With r2SCAN+rVV10, we obtain for orthorhombic POCl<sub>2</sub>F in Pnma a formation energy ΔE<sub>cp</sub> relative to the most competing phases of 22 meV per atom.